The Sb_{S} defect in tetragonal Cu3AsS4 (1 out of 16) was studied in r2SCAN meta-GGA, where its D(E) averaged from about 0.4 eV below to about 0.4 eV above E_F equals 0.258 states/eV per atom.